First-principles data

[G0W0@r²SCAN] potassium orthovanadate (I-42m, #121): theoretical excess of the least direct gap over the band gap by G0W0, before the exciton = 0.22 eV
[r2SCAN meta-GGA] YCu2O4 (C2/c, #15): magnetic moment = 0.00 μB/atom